Simulation summary

According to HSE06, V_As + H near the Al2O3/In0.5Ga0.5As(001) interface with cation termination (7.9 Å into the In0.5Ga0.5As from interface 1, the upper cation-terminated (001) face of In0.5Ga0.5As against Al2O3) (remark: one site in one model; a metastable level; this method missed its lab check) has a thermodynamic charge transition level ε(+2/+1) referenced to the In0.5Ga0.5As valence band maximum of 0.42 eV. According to HISS, near-interface V_P, fully strained (pseudomorphic) In0.5Ga0.5As on InP(001) (2.3 Å into the InP from interface 1) (remark: one site in one model; the same calculation in HSE06 missed its lab check) has a thermodynamic charge transition level ε(+1/-1) referenced to the In0.5Ga0.5As valence band maximum of 0.82 eV.